Computed values

A (021) slab of Ca1 Ga1 Se8 Y3 Zn1 [Pmn2₁] was studied in r2SCAN+rVV10, where its γ_surf equals 0.66 J/m².